Simulation summary

| compound | system | functional | remark | result |
|---|---|---|---|---|
| amorphous In-Zn oxide (In:Zn = 1:3) | O atom (neighbours Zn at 1.92 Å (which has 3 O), Zn at 1.93 Å (4 O), Zn at 2.01 Å (4 O), In at 2.13 Å (6 O); 2.42 Å from the defect) with the most spin in its sphere at interstitial H (charge 0; as H on metal; nearest metals Zn at 1.6 Å, Zn at 1.7 Å, Zn at 2.8 Å, In at 2.9 Å and Zn at 3.4 Å) | HSE06 on r2SCAN geometries | a learned potential made the glass; the structure isn't a minimum in HSE06; this form is never the stable one in HSE06 | isotropic component of the ¹⁷O hyperfine tensor -28.9 MHz; ¹⁷O hyperfine coupling A$_{xx}$ (smallest-magnitude principal value) 4.9 MHz; ¹⁷O hyperfine principal value (intermediate in magnitude) 5.6 MHz; ¹⁷O hyperfine principal value (largest in magnitude) -97.2 MHz |
| Si(001)-(2×1) with SB steps lacking rebonded edge atoms and H passivation away from the reaction site | reaction Si2H5* + H* → SiH2* + SiH4(g) (elimination from an adsorbed fragment; the group's SiH3 leaves with the other site's H) at two neighbouring atoms of a step's edge (Si-Si2H5 and Si-H), surface cell area 4.73 nm² | HSE06-D3(BJ)//r2SCAN+rVV10 | not checked against measurements | forward reaction barrier, E$_a$,fwd 2.63 eV; activation energy of the reverse reaction starting from the adsorbed products 0.20 eV |
| CH$_3$CHNHCH$_3$* → CH$_3$CNHCH$_3$* + H* on Ru(10$\bar{1}$5) | - | harmonic transition-state theory on optB88-vdW//rev-vdW-DF2 | the same calculation in rev-vdW-DF2 missed its lab check on barriers | log10 of the forward rate constant in s⁻¹ at 200 °C 7.8; log10 of the forward rate constant in s⁻¹ at 300 °C 8.8; log10 of the forward rate constant in s⁻¹ at 400 °C 9.5; log10 of the site-normalized backward rate constant in s⁻¹ at unit coverages, 300 °C 6.9 |
| V_N near the Al$_{0.25}$Ga$_{0.75}$N/GaN(0001) interface, with the Al$_{0.25}$Ga$_{0.75}$N pseudomorphic | 6.1 Å into the Al$_{0.25}$Ga$_{0.75}$N from interface 1, the Ga-face (0001) of GaN against Al$_{0.25}$Ga$_{0.75}$N, site bonded to 1 Al + 3 Ga | HSE06 hybrid DFT | one site in one model | net spin magnetic moment in charge state 0 1 Bohr magnetons; R$_{min}$(Ga-Ga) across the vacancy (charge 0) 2.94 Å; largest Hirshfeld-projected spin on any one atom, an Ga atom, charge state 0 0.20 Bohr magnetons |
| gaseous As(O)H | name: hydridooxoarsenic | binary-encounter-Bethe (BEB) theory on Hartree-Fock orbitals with an ωB97M-V threshold | not checked against measurements | total ionisation cross section σ$_{ion}$ for 100 eV electrons 5.19 Å²; total ionisation cross section σ$_{ion}$ for 200 eV electrons 4.14 Å²; total ionisation cross section σ$_{ion}$ for 500 eV electrons 2.43 Å²; total ionisation cross section σ$_{ion}$ for 1000 eV electrons 1.47 Å² |
| the reaction NbH3Cp2(g) + 4/3 Si3H8(g) → NbSi2(s) + 2 cyclo[CH(SiH3)CHCHCHCH](g) + 23/6 H2(g) | - | optB88-vdW//rev-vdW-DF2 | this method missed its lab check, putting depositions too far uphill | reaction energy from total electronic energies -0.72 eV; Gibbs reaction energy at 200 °C, all gases at 1 bar each -2.74 eV; Gibbs reaction energy at 300 °C, all gases at 1 bar each -3.13 eV; Gibbs reaction energy at 400 °C, all gases at 1 bar each -3.52 eV |
| hydrogen interstitial defect in a-Ga-Zn-O, Ga/Zn = 2/1 | per-site values, averaged | HSE06 (relaxed in HSE06) | a learned potential made the glass; not checked against measurements; in r2SCAN it would probably ionise first at some sites | easiest single-hop barrier for hydrogen migration among the metal cations, charge state -1 0.85 eV |
| amorphous InGaZnO$_4$ | In atom (bonded to 5 O; to 6 O without the defect; 3.43 Å from the defect) (the lower in coupling of 2 such) at interstitial H (charge -1; as a hydroxyl; nearest metals Zn at 2.4 Å, Zn at 2.4 Å, Zn at 2.4 Å, Zn at 2.9 Å and Zn at 3.0 Å) | r2SCAN meta-GGA | such values missed their lab check, which had only other elements; a learned potential made the glass; metals trap two of the electrons, and in HSE06 such forms are almost never as stable as charge +1; includes a lasting rearrangement of the glass; the sign means little, as η is near 1 | C_Q (e²qQ/h) of ¹¹⁵In -121 MHz; EFG tensor asymmetry 0.90 |
| decomposition of SiH$_3$SiH$_2$SiH$_2$* into SiH$_3$SiH$_2$* + SiH$_2$* on the Si-terminated (021) facet of TiSi$_2$ in the C49 structure (cell axes a < c < b) | - | optB88-vdW//rev-vdW-DF2 | not checked against measurements | ΔE$_{rxn}$ (species adsorbed separately) -0.27 eV |
| amorphous mixed oxide of indium, gallium and zinc in the atomic proportions 1:3:2 | O atom (bonded to 1 In and 2 Ga; 3.30 Å from the defect) at an O vacancy holding one H (charge +1; as H on metal; the missing O was bonded to 2 Ga and 1 Zn; nearest metals Ga at 1.7 Å, Zn at 1.9 Å, Ga at 2.1 Å, Ga at 2.9 Å and In at 3.5 Å) | r2SCAN meta-GGA | not checked against measurements; a learned potential made the glass; without the cell's charged background, about 0.2 eV higher per unit of positive charge; with the core hole its sign may differ | initial-state chemical shift of the O 1s binding energy from its mean in the defect-free film -0.26 eV; defect-induced initial-state shift in the O 1s binding energy of the same atom -0.18 eV |
| C in place of one Ru atom 2.1 Å below the Al/Ru-terminated RuAl(110) surface | C relaxes off the site | rev-vdW-DF2 | this method missed its lab check on pure metals | ΔE$_{sub}$ for C replacing Ru, with μ(C) = E(CH$_4$, gas) − 2 E(H$_2$, gas) and μ(Ru) = E(solid Ru) per atom 2.94 eV; ΔE$_{seg}$ (this site minus the equivalent site at 4.2 Å depth) -0.96 eV |
| aqueous [Ce(C2O4)(H2O)6]⁺ | dodecahedral, doublet, ligand bound by 2 carboxyl O; ligand, in any protonation state: oxalate | B3LYP-D4/C-PCM with no outer waters | - | shortest distance from Ce to a coordinated carboxyl O atom 2.418 Å; maximum Ce–O(carboxyl) bond distance 2.457 Å; shortest bond distance between cerium and an aqua ligand 2.581 Å; maximum Ce–O distance to coordinated water 2.619 Å |
| OH on clean AlN(10$\bar{1}$0) | molecular adsorption, coverage 1.08 nm⁻² | r2SCAN+rVV10 | - | shortest O-Al bond length between adsorbate and surface 1.72 Å; largest Δd(O-H) on adsorption -0.013 Å |
| amorphous In-Ga-Zn oxide (In:Ga:Zn = 1:1:2) | O atom (bonded to 1 In and 2 Ga at 1.85 to 2.13 Å), defect-free, quenched sample 1 | LAK on r2SCAN geometries | such values missed their lab check; a learned potential made the glass | C_Q(¹⁷O) 4.92 MHz |
| the gas-phase reaction Al(CH3CH(CH2)CH3)2(MeCp) → Al(CH3CH(CH2)CH3)(MeCp)(CH3) + CH3CHCH2 | - | rev-vdW-DF2//PBE0-D3(BJ) | not checked against measurements | molar enthalpy of reaction at 298 K 77.0 kJ/mol |
| an intermediate of the gas-phase silylation Rh(CH2CHCHCH2)Cp + SiH4 → Rh(CH2CHCHCH2)(SiH3) + CpH | singlet, whose only reacting bonds are the old Rh-C and the new Rh-Si, off the path | ωB97M-V//ωB97X-D3(BJ) | not checked against measurements | ΔH_298 with respect to the isolated reactants -25.8 kJ/mol |